Simulation summary

r2SCAN meta-GGA predicts that Ti₂Co₃Rh₃ in R3̄m has a formation enthalpy of -0.34 eV per atom.

MS-B86bl predicts that ZnCdTeSe in P4/mmm (remark: doubtful: it includes the strain energy of another functional's geometry) has a formation enthalpy of -0.23 eV per atom.

optB88-vdW gives Ti₃Cr₂ in I4/mmm (remark: doubtful: it includes the strain energy of another functional's geometry) a formation enthalpy of 0.06 eV per atom.

RPA@r2SCAN predicts that zeta-V₄C₃ has a formation enthalpy of -0.52 eV per atom.

DFT (PBEsol) gives Ag₄Cl₂IBr in I4̄ a formation enthalpy of -0.38 eV per atom.

HSE06 hybrid DFT predicts that In2BP2As in Cm has a formation enthalpy of -0.10 eV per atom.

PET-OMAD-S (machine-learned potential) predicts that Rb₂TiClBr₅ in I4mm has a formation enthalpy of -1.66 eV per atom.

r2SCAN+rVV10 gives AuPd₄In in Cmmm a formation enthalpy of -0.34 eV per atom.

DFT (PBEsol) gives Y₃Hg₂Al₇ in R3̄m a formation enthalpy of -0.42 eV per atom.

TM gives Sr₃Tl in P4/mmm a formation enthalpy of -0.21 eV per atom.

r2SCAN meta-GGA predicts that Ti₂NbCo₃ in Amm2 (remark: doubtful: it includes the strain energy of another functional's geometry) has a formation enthalpy of 0.13 eV per atom.

DFT-LDA predicts that Pb₅SnS₅Se in P3m1 (remark: doubtful: it includes the strain energy of another functional's geometry) has a formation enthalpy of -0.58 eV per atom.